Simulation summary

Crystal & Symmetry & Functional & Result & measured \\
\hline
NaAlSi$_3$O$_8$ & C2, #5 & r²SCAN & density ρ 2.35 g/cc; decomposition energy (negative if stable) 21 meV/atom; cohesive energy per atom 6.18 eV/atom & NaAlSi3O8 (analbite, P-1): density 2.62 g/cm³ (293 K) \\
K$_2$NiS$_2$ & Ibam, #72 & r2SCAN+rVV10 & density ρ 2.68 g/cc; decomposition energy (negative if stable) 40 meV/atom; cohesive energy per atom 3.58 eV/atom & - \\
TiReC2 & P63/mmc & r²SCAN & density ρ 10.78 g/cc; cohesive energy per atom 7.18 eV/atom; electronic density of states at the Fermi level N(E$_F$) 0.607 per eV per atom & - \\
Hg$_3$Tl & Pm$\bar{3}$m, #221 & r²SCAN & density ρ 12.21 g/cc; decomposition energy (negative if stable) -8 meV/atom; electronic density of states at the Fermi level N(E$_F$) 0.28 per eV per atom & - \\
SbOCl & Ama2, #40 & r2SCAN+D4 & density ρ 4.13 g/cc & SbOCl (P21/c): density 4.36 g/cm³ (single crystal, X-ray density from cell, X-ray diffraction) \\
CaCu$_2$Si & P6$_3$/mmc, #194 & GGA-PBEsol & density ρ 4.66 g/cc; electronic density of states at the Fermi level N(E$_F$) 0.34 per eV per atom & - \\
Re$_2$BeAlSi$_2$ & P4mm, #99 & r²SCAN & density ρ 10.07 g/cc; cohesive energy per atom 5.64 eV/atom; electronic density of states at the Fermi level N(E$_F$) 0.542 per eV per atom & - \\
AgZnVO4 & I-4 & r²SCAN & density ρ 4.55 g/cc; decomposition energy (negative if stable) 28 meV/atom; cohesive energy per atom 4.70 eV/atom & - \\
K2ZrGeSe4 & I-42m & r²SCAN & density ρ 3.89 g/cc; decomposition energy (negative if stable) 116 meV/atom; cohesive energy per atom 3.84 eV/atom & - \\
NbFeCo2 & P4/mmm & GGA-PBE & density ρ 9.06 g/cc; decomposition energy (negative if stable) 50 meV/atom; cohesive energy per atom 5.60 eV/atom; electronic density of states at the Fermi level N(E$_F$) 1.10 per eV per atom & - \\
Pd$_3$HgPbS$_2$ & R$\bar{3}$m, #166 & GGA-PBEsol & density ρ 9.63 g/cc; electronic density of states at the Fermi level N(E$_F$) 0.29 per eV per atom & - \\
hexagonal ReB2 & P63/mmc & r²SCAN & density ρ 12.67 g/cc; decomposition energy (negative if stable) -92 meV/atom; cohesive energy per atom 7.10 eV/atom; electronic density of states at the Fermi level N(E$_F$) 0.20 per eV per atom & density 12.68 g/cm³ (hexagonal, theoretical density) \\
TlIn$_3$I$_4$ & Pm, #6 & r2SCAN+rVV10 & density ρ 5.98 g/cc; decomposition energy (negative if stable) 1 meV/atom; cohesive energy per atom 2.58 eV/atom & - \\
Rb$_2$PtS$_2$ & Immm, #71 & r2SCAN+rVV10 & density ρ 5.54 g/cc; decomposition energy (negative if stable) -117 meV/atom; cohesive energy per atom 3.89 eV/atom & - \\
Ca$_2$PtGe$_3$ & P6/mmm, #191 & r2SCAN+rVV10 & density ρ 6.34 g/cc; decomposition energy (negative if stable) -31 meV/atom; cohesive energy per atom 4.60 eV/atom; electronic density of states at the Fermi level N(E$_F$) 0.23 per eV per atom & - \\
Li2Cd3B2S7 & P1 & r²SCAN & density ρ 3.39 g/cc; cohesive energy per atom 3.63 eV/atom & - \\
CuAlSi$_2$As$_4$ & I$\bar{4}$2m, #121 & r²SCAN & density ρ 4.40 g/cc; decomposition energy (negative if stable) 33 meV/atom; cohesive energy per atom 3.75 eV/atom & - \\
CaNi2Al3 & P6/mmm & r2SCAN+rVV10 & density ρ 4.13 g/cc; decomposition energy (negative if stable) 82 meV/atom; cohesive energy per atom 4.34 eV/atom; electronic density of states at the Fermi level N(E$_F$) 0.63 per eV per atom & - \\
YbAgSn & P$\bar{6}$m2, #187 & r²SCAN & density ρ 9.30 g/cc; decomposition energy (negative if stable) -54 meV/atom; cohesive energy per atom 3.30 eV/atom; electronic density of states at the Fermi level N(E$_F$) 0.82 per eV per atom & - \\
Ca$_2$Mo$_3$N$_7$ & P$\bar{4}$2$_1$m, #113 & r²SCAN & density ρ 4.21 g/cc; decomposition energy (negative if stable) 85 meV/atom; cohesive energy per atom 5.30 eV/atom; electronic density of states at the Fermi level N(E$_F$) 0.31 per eV per atom & - \\
KGaAs & P4/nmm, #129 & r²SCAN & density ρ 3.75 g/cc; decomposition energy (negative if stable) 127 meV/atom; cohesive energy per atom 2.62 eV/atom; electronic density of states at the Fermi level N(E$_F$) 0.22 per eV per atom & - \\
Na$_4$Ba$_5$W$_7$O$_{28}$ & P$\bar{4}$, #81 & r²SCAN & density ρ 5.80 g/cc; decomposition energy (negative if stable) 27 meV/atom; cohesive energy per atom 6.08 eV/atom & - \\
ilmenite-type TlSbO$_3$ & R$\bar{3}$, #148 & r2SCAN+rVV10 & density ρ 7.21 g/cc; decomposition energy (negative if stable) -82 meV/atom; cohesive energy per atom 4.17 eV/atom & - \\
Sc3AuHg2N2 & P-3m1 & r2SCAN+rVV10 & density ρ 9.95 g/cc; decomposition energy (negative if stable) 147 meV/atom; cohesive energy per atom 4.67 eV/atom; electronic density of states at the Fermi level N(E$_F$) 0.34 per eV per atom & - \\